Simulation summary

bilayer MnCl2
functional: r2SCAN+rVV10
separation work: 0.19 J m-2
interlayer shear stiffness: 10.6 GPa/nm
gap between the layers' outermost nuclei: 3.059 angstrom

anti-ThCr2Si2-type Gd$_{2}$BiO$_{2}$(101)/orthorhombic AlGaN$_{2}$(100) [wurtzite (11-20)]
functional: r2SCAN+rVV10
remark: this method failed a lab check: work of separation
interface separation energy: 1.79 J m-2

TiN(001) on NiGe(011) (MnP structure)
functional: r2SCAN+rVV10
work of interfacial separation per unit area: 1.37 J m-2
interfacial work of adhesion (bounded above by 2γ of the metal): 1.37 J m-2
equilibrium contact angle: 103 deg
interfacial spacing d: 2.11 angstrom

P63/m Si3N4(10-10) on C2/m As2Te3(001)
functional: r2SCAN+rVV10
interface separation energy: 1.12 J m-2
smallest cross-interface atomic separation: 1.91 angstrom
interfacial dipole shift: 1.35 eV

RuAl(110) in contact with Ta$_{2}$C(01$\bar{1}$1)
functional: r2SCAN+rVV10
remark: this method failed its lab check
work of interfacial separation per unit area: 4.37 J m-2
interfacial work of adhesion (bounded above by 2γ of the metal): 4.37 J m-2
equilibrium contact angle: 52 deg

Ba(110) on Hf-ended SrHfO3(010) (orthorhombic perovskite structure)
functional: r2SCAN+rVV10
remark: this method failed a lab check: a work of adhesion's change between two substrates
work of interfacial separation per unit area: 1.54 J m-2
interfacial work of adhesion (bounded above by 2γ of the metal): 0.80 J m-2
equilibrium contact angle: 0 deg

Cr(110) in contact with W-ended WC(0001)
functional: r2SCAN+rVV10
work of interfacial separation per unit area: 4.89 J m-2
interfacial work of adhesion (bounded above by 2γ of the metal): 4.89 J m-2
equilibrium contact angle: 56 deg
interfacial spacing d: 2.32 angstrom

P63/mmc Ti3Al(10-10) on P63mc BeO(11-20)
functional: r2SCAN+rVV10
remark: this method failed a lab check: work of separation
interface separation energy: 1.16 J m-2

monoclinic Ta$_{2}$Se$_{3}$(10$\bar{1}$)/trigonal Sm$_{2}$O$_{2}$S(0001)
functional: r2SCAN+rVV10
remark: this method failed a lab check: work of separation
interface separation energy: 0.56 J m-2

cubic ErSb(100)/ferroelectric orthorhombic HfO$_{2}$(100)
functional: r2SCAN+rVV10
remark: this method failed a lab check: work of separation
interface separation energy: 1.20 J m-2

tetragonal CuInS$_{2}$(110)/tetragonal MgAs$_{4}$(100)
functional: r2SCAN+rVV10
interface separation energy: 0.72 J m-2
smallest cross-interface atomic separation: 2.36 angstrom
interfacial dipole shift: 0.51 eV

hexagonal YCu$_{5}$(10$\bar{1}$0)/tetragonal LaCuOSe(101)
functional: r2SCAN+rVV10
remark: this method failed a lab check: work of separation
interface separation energy: 1.79 J m-2